With DFT (PBEsol), we obtain for AgAl₄Y (Immm) a lowest zone-center optical phonon frequency (negative if imaginary) of -51.91 cm⁻¹.

With PET-MAD-S 1.6 (machine-learned potential), we obtain for Au₂BaP₄ (Fddd) a lowest zone-center optical phonon frequency (negative if imaginary) of 15.68 cm⁻¹.

Calculations on Zr5S2Se6Te2 (P3m1) with r²SCAN+rVV10 yield a lowest zone-center optical phonon frequency (negative if imaginary) of 13.86 cm⁻¹.

Calculations on BaClSe (Immm) with DFT (PBEsol) yield a lowest zone-center optical phonon frequency (negative if imaginary) of 29.80 cm⁻¹, a mean high-frequency relative permittivity of 4.118 and a zero-frequency electronic refractive index (directional average) of 2.029.

With r2SCAN meta-GGA, we obtain for Bi₂RbS₄Tl (C2) (at the lattice parameters of CsRbBi₂S₄) a lowest zone-center optical phonon frequency (negative if imaginary) of -40.65 cm⁻¹.

With r2SCAN meta-GGA, we obtain for Al₂GaN₃ (I4/mmm) ((001) biaxial strain, ε = -1.6%) a lowest zone-center optical phonon frequency (negative if imaginary) of 216.2 cm⁻¹, a κ_l,avg (300 K) of 34.00 W/mK, a lattice thermal conductivity perpendicular to the c axis at room temperature of 39.33 W/mK and an average lattice thermal conductivity of the isotopically pure crystal at room temperature of 34.40 W/mK.

Calculations on Mo₂V (Cmcm) with SevenNet-0 (machine-learned potential) (remark: doubtful: it relaxed to a cell whose proportions differ from the given one's by over 8%) yield a lowest zone-center optical phonon frequency (negative if imaginary) of 94.26 cm⁻¹.

Calculations on AlCLaN₂O₂ (P3m1) with DFT (PBEsol) yield a lowest zone-center optical phonon frequency (negative if imaginary) of -180.1 cm⁻¹, a mean high-frequency relative permittivity of 4.672, a zero-frequency electronic refractive index (directional average) of 2.161 and a linear birefringence (e-ray index minus o-ray index) of 0.444.